[HSE06] InTi4 (Immm): computed energy band gap = 0.0 eV
[HSE06] Hg4Se3Te (R-3m): computed energy band gap = 0.0 eV
[M06-2X] hafnia (P4_2/nmc): computed energy band gap = 9.3 eV; vs experiment: HfO2 (phase not stated): band gap 5.55 eV
[HSE12+SOC] AlB2-type zirconium diboride (P6/mmm), strained +6.75% in shear between [11-20] and [1-100]: computed energy band gap = 0.0 eV
[r²SCAN+rVV10] Hf3P4V (P3m1): computed energy band gap = 0.0 eV
[HSE06] N3Y2Zr (C2/m): computed energy band gap = 0.0 eV
[HISS] PbZnCd2Se2Te2 (Cm): computed energy band gap = 1.9 eV
[LDA] AgCuTi4Zr6 (I4/mmm): computed energy band gap = 0.0 eV
[optB88-vdW] Hf3O8Sn (I-42m): computed energy band gap = 4.1 eV
[HISS] Al3CuNb2 (R-3m): computed energy band gap = 0.0 eV
[LDA] O8ScV2Y (I-4), +1.5% biaxial strain in (001), no Poisson relaxation: computed energy band gap = 2.4 eV
[r²SCAN+SOC] LaYSeS (Cm): computed energy band gap = 0.0 eV
[HSEsol] AlAs3Ga7N5 (P3m1): computed energy band gap = 0.0 eV
[HSE06] CMo2NTi2 (Imm2): computed energy band gap = 0.0 eV
[LDA] AgC2Na (P4/mmm): computed energy band gap = 0.5 eV
[HSE06] Se3SnTeZr (P3m1), cell parameters taken from ZrPtSe3Te: computed energy band gap = 0.0 eV